Crystal	Space group	System	Functional	Remark	Result	measured
monoclinic LaTaO4	P21/c	-	DD-RSH-CAM with spin-orbit coupling	-	calculated energy gap 6.12 eV	-
Sc6VO12	R-3	-	r2SCAN	-	mass per unit volume 4.06 g cm⁻³; energy relative to competing phases 100 meV atom⁻¹; E_coh per atom 6.74 eV/atom; electronic density of states at the Fermi level N(E_F) 0.43 per eV per atom	-
Sc3TiN4	Cmmm	-	r2SCAN+rVV10	-	elongation of the Wulff shape 1.04; flatness of the equilibrium crystal shape 1; weighted surface energy γ̄ (Wulff shape) 1.619 J/m²; energy of formation of a 5 nm nanocrystal -2.045 eV/atom; Wulff crystal sphericity 0.81	-
PaAu2	P6/mmm	NSP calculation	r2SCAN+rVV10	-	volume 20.2 Å³ per atom	-
Ca23ZnHf4O32	Amm2	-	r2SCAN0	-	mass per unit volume 4.32 g cm⁻³; energy relative to competing phases 30 meV atom⁻¹	-
KTP-type AgTiO(PO4)	-	-	r2SCAN	-	formation energy from the elements -2.37 eV/atom	-
CrGeTe3	R-3	scheme: MBD-FI, parts: layers	HSE06+TS (on r2SCAN+rVV10's structures)	-	exfoliation energy from HSE06 with the Tkatchenko–Scheffler correction 20.8 meV/Å^2	-
ScNi3Ga2	P63/mmc	(10-14) surface	r2SCAN	on (10−14), with the saddle 0.36 eV below the gas	r2SCAN activation energy for NH3 dissociation from the gas phase 0.00 eV	-
CaNi2Zn3 (21-31)	P6/mmm	NSP calculation	r2SCAN	-	surface energy γ 1.34 J/m²	-
ordered Mg0.2Zn0.8O	P3m1	-	DD-RSH-CAM	-	calculated electronic band gap from the dielectric-dependent range-separated hybrid DD-RSH-CAM 4.39 eV	Mg0.2Zn0.8O (alloy, wurtzite, P63mc): optical gap = 3.75 eV (film, 300 K, nominal composition, Mg fraction 0.1725 by EDX, Tauc plot of absorption)
MoP2O7	C2	-	r2SCAN+U	-	calculated min. direct gap 1.68 eV; calculated band gap with SOC 1.51 eV	-
Li2CaSiO4	I-42m	-	G0W0@r2SCAN, before the exciton	-	calculated fundamental gap from G0W0 without electron–hole interaction 8.61 eV	-